The (101) surface of BaMg2Bi2 (I4/mmm) (4.4 Å film) was studied in AM05 (remark: doubtful: it includes the strain energy of another functional's geometry), where its surface formation energy equals 0.5 J/m².